With GGA-PBE, we obtain for the (110) surface plane of orthorhombic tridymite (SiO2) (space group C2221, No. 20) (13.2 Å film) an E_vac − E_CBM of 4.94 eV. In the lab, SiO2 (amorphous) shows an electron affinity of 0.9 eV (300 K, approximate).